Simulation summary

According to r2SCAN+rVV10, the band of the Ga-O stretch of O bonded to Ga and W (one mode per cell) at the reacting site before the step O-H* + O-WF5* → (O)2WF4* + HF (earlier: WF6 binds at O-H and loses F as HF) on amorphous InGaZnO₄ surface with 6.9 OH groups per nm² (1.2 nm² cell) (remark: one small patch, and a learned potential made the glass; less sure, as it couples to atoms that were held) has a share of the named motion in the band of 62 %. According to r2SCAN+rVV10, the band of the bend of CH bonded to two C and Co (mixed with the C-C stretch of CH bonded to two C and Co; the 3rd highest in wavenumber of 6 such; 2 modes per cell) at the reacting site after the step CoCp(CO)2 → Co(C5H5)(CO)* + CO* on Rh(111) (clean) (1.0 nm² cell) (remark: the product may have lower forms) has a share of the named motion in the band of 80 %. According to r2SCAN+rVV10, the band of the Hf-O stretch of OH bonded to Hf (mixed with the torsion of OH bonded to Hf; 3 modes per cell) at the reacting site before the step O-H* + HfI4 → O-HfI3* + HI on hydroxylated (1̄11) surface of monoclinic HfO₂ with 2.3 terminal OH/nm² and 2.3 bridging OH/nm² (1.3 nm² cell) (remark: less sure, as it couples to atoms that were held) has a share of the named motion in the band of 70 %. According to r2SCAN+rVV10, the band of the skeletal bend at W bonded to five F and O (mixed with the Ru-F stretch of F bonded to Ru and W; one mode per cell) at the reacting site after the step WF6 → WF5* + F* on Ru(0001), with a quarter layer of O in hcp hollows (2×2) (1.0 nm² cell) (remark: the product may have lower forms) has a share of the named motion in the band of 49 %. At the r2SCAN+rVV10 level, the band of the antisymmetric Hf-O stretch of OH bonded to Hf (mixed with the motion of the slab's own bonds; one mode per cell) at the reacting site before the step O-H* + O-Hf(OH)3* → (O)2Hf(OH)2* + H2O (earlier: HfCl4 binds at O-H and loses Cl as HCl, then H2O replaces the grafted group's Cl with OH, releasing HCl (three times)) on amorphous SiO₂ surface with 4.1 OH groups per nm² (1.5 nm² cell) (remark: one small patch, and a learned potential made the glass; less sure, as it couples to atoms that were held) shows a share of the named motion in the band of 51 %. According to r2SCAN+rVV10, the band of the bend of OH bonded to two Zr (the 4th highest in wavenumber of 4 such; one mode per cell) at the reacting site after the step O-H* + MoO2Cl2 → O-MoO2Cl* + HCl on hydroxylated monoclinic ZrO₂(001) (bridging OH density 7.5 nm⁻²) (1.1 nm² cell) (remark: the product may have lower forms; less sure, as it couples to atoms that were held) has a share of the named motion in the band of 74 %.